Computed values

According to r2SCAN+rVV10, orthorhombic AgCd$_{2}$GaS$_{4}$(100)/cubic LiI(100) has a work of interfacial separation of 0.26 J m⁻², a shortest interfacial contact distance of 2.39 angstrom and an interface dipole potential step ΔV of 0.89 eV.